{"compound": "tetragonal ordered W0.75Mo0.25O3", "space_group": "I4mm, #107", "system": "+2.4% uniaxial strain along [100]", "method": "PET-OMAD-S (machine-learned potential)", "strain energy [meV atom⁻¹]": 11.10, "longitudinal stress in uniaxial tension (+) or compression (−) [GPa]": 10.57}
{"compound": "orthorhombic CrSI", "space_group": "Pmmn, #59", "method": "HSE12", "maximum local spin moment [Bohr magnetons]": 3.096}
{"compound": "trigonal Co3Fe2Pt", "space_group": "P3m1, #156", "method": "HISS", "calculated band gap Eg [eV]": 0.00}
{"compound": "tetragonal Y2Co3RuGe4", "space_group": "P-4m2, #115", "method": "r2SCAN meta-GGA", "remark": "doubtful", "net magnetic moment μ [Bohr magnetons per atom]": 0.10}
{"compound": "BaSrCaFeO6", "space_group": "P42/mmc", "method": "DFT (PBEsol)", "atomic volume [Å3/atom]": 13.2}
{"compound": "Lu4ZrAg5", "space_group": "P4/mmm", "system": "+1.8% shear strain between [001] and [110]", "method": "DFT (PBEsol)", "density of states within about 0.2 eV of the Fermi energy [states/eV per atom]": 0.776, "strain energy [meV atom⁻¹]": 0.907, "shearing stress [GPa]": 0.792}
{"compound": "tetragonal Ti4Fe2IrRh", "space_group": "P4/mmm, #123", "method": "DFT (PBEsol)", "net magnetic moment μ [Bohr magnetons per atom]": 0.18}
{"compound": "trigonal BaOsFeO6", "space_group": "P-31m, #162", "method": "DFT (PBEsol)", "cell length a [Å]": 5.150, "c-axis lattice parameter [Å]": 11.16, "volumetric mass density [g/cm^3]": 6.210, "average nearest-neighbour interatomic distance [Å]": 1.976}